[r2SCAN+U] cubic Ba2MnTiO6 in No. 225: electron occupation of the 5p subshell per barium atom = 5.9, band center ε_5p − E_VBM of occupied Ba states = -9.78 eV, electron occupation of the 3d subshell per manganese atom = 4.8, band center ε_3d − E_VBM of occupied Mn states = -4.01 eV, electron occupation of the 3d subshell per titanium atom = 2.0, band center ε_3d − E_VBM of occupied Ti states = -2.98 eV